Q: What does r2SCAN+rVV10 shifted to the HSE06 gap give for Tl3BiPu2Te6 [C2/m]?
A: The calculated absorption threshold measured from the band-gap energy is 0.19 eV, the absorption threshold for vertical transitions at α = 10 μm⁻¹ is 2.01 eV, the α_dir(589 nm) is 14 per μm and the ideal solar cell efficiency for a 0.5 μm thick absorber with direct absorption only is 25.4 %.